Simulation summary

With r2SCAN with HSE06 band edges, we obtain for the YAs/BP (110) metal-semiconductor junction (remark: this method failed a lab check: a barrier's change between two contacts on one III–V crystal; this method failed a lab check: a barrier's change between two nitrides or other such compounds on Si or Ge) an n-type barrier height of 1.29 eV and a p-type barrier height of 0.657 eV.
With r2SCAN+rVV10 with HSE06 band edges, we obtain for Rb2Se3 (110) (Cmc21) covered by Pt2B (0001) (P63/mmc) (remark: this method failed a lab check: a barrier's change between two metals on one substrate) an n-type barrier height of 0.807 eV and a p-type barrier height of 0.737 eV.
Calculations on GeO2 (100) (P42/mnm) covered by NbN (10-10) (P-6m2) with r2SCAN+rVV10 with HSE06 band edges (remark: this method failed a lab check: a barrier's change between two metals on one substrate) yield an n-type barrier height of 0.997 eV and a p-type barrier height of 2.75 eV.
Calculations on the ML Sb2Te3/VTe2 interface with r2SCAN+rVV10 with HSE06 band edges (remark: this method failed a lab check: a barrier's change between two contacts, against spectra) yield an n-type barrier height of 0.308 eV and a p-type barrier height of 0.426 eV.
With r2SCAN+rVV10 with HSE06 band edges, we obtain for In6S7 (001) (P21/m) covered by Ni2Ge (101) (Pnma) (remark: this method failed a lab check: a barrier's change between two metals on one substrate) an n-type barrier height of 0.500 eV and a p-type barrier height of 0.205 eV.
With r2SCAN+rVV10 with HSE06 band edges, we obtain for AlGaAs2 (100) (P-4m2) [zincblende (110)] covered by CoSn2 (100) (I4/mcm) (remark: this method failed a lab check: a barrier's change between two metals on one substrate) an n-type barrier height of 1.13 eV and a p-type barrier height of 0.617 eV.
With r2SCAN+rVV10 with HSE06 band edges, we obtain for monolayer HfS2 on NiAl(110) (remark: this method failed a lab check: a barrier's change between two contacts, against spectra) an n-type barrier height of 0.283 eV and a p-type barrier height of 1.77 eV.
Calculations on Pm-3m NiAl(110) on P-3m1 ZrSe2(0001) with r2SCAN+rVV10 with HSE06 band edges (remark: this method failed a lab check: a barrier's change between two metals on one substrate) yield an n-type barrier height of 0.129 eV and a p-type barrier height of 0.717 eV.
Calculations on GaSb (111)B (F-43m) covered by Ta5N6 (0001) (P63/mcm), lattice match 2 with r2SCAN+rVV10 with HSE06 band edges (remark: this method failed a lab check: a barrier's change between two metals on one substrate) yield an n-type barrier height of 0.347 eV and a p-type barrier height of 0.267 eV.
Calculations on KGa3 (112) (I-4m2) covered by TaNi3 (010) (Pmmn) with r2SCAN+rVV10 with HSE06 band edges (remark: this method failed a lab check: a barrier's change between two metals on one substrate) yield an n-type barrier height of 0.500 eV and a p-type barrier height of 0.0197 eV.
With r2SCAN+rVV10 with HSE06 band edges, we obtain for CdSnP2 (100) (I-42d) covered by LaS (100) (Fm-3m) (remark: this method failed a lab check: a barrier's change between two metals on one substrate) an n-type barrier height of 0.761 eV and a p-type barrier height of 0.438 eV.
With r2SCAN with HSE06 band edges, we obtain for the Sb/BAs (001) metal-semiconductor junction (remark: this method failed a lab check: a barrier's change between two contacts on one III–V crystal; this method failed a lab check: a barrier's change between two nitrides or other such compounds on Si or Ge) an n-type barrier height of 1.63 eV and a p-type barrier height of 0.134 eV.
With r2SCAN+rVV10 with HSE06 band edges, we obtain for Te2SO7 (110) (Pmn21) covered by CoAl (110) (Pm-3m), lattice match 2 (remark: this method failed a lab check: a barrier's change between two metals on one substrate) an n-type barrier height of 2.23 eV and a p-type barrier height of 2.60 eV.
With r2SCAN+rVV10 with HSE06 band edges, we obtain for HfO2 (100) (Pca21) covered by HfC (100) (Fm-3m) (remark: this method failed a lab check: a barrier's change between two metals on one substrate) an n-type barrier height of 2.47 eV and a p-type barrier height of 3.57 eV.
With r2SCAN+rVV10 with HSE06 band edges, we obtain for the ML GaS/NiSi2 (111) interface (remark: this method failed a lab check: a barrier's change between two contacts, against spectra) an n-type barrier height of 0.908 eV and a p-type barrier height of 2.37 eV.
Calculations on the La/BAs (001) metal-semiconductor junction with r2SCAN with HSE06 band edges (remark: this method failed a lab check: a barrier's change between two contacts on one III–V crystal; this method failed a lab check: a barrier's change between two nitrides or other such compounds on Si or Ge) yield an n-type barrier height of 1.17 eV and a p-type barrier height of 0.592 eV.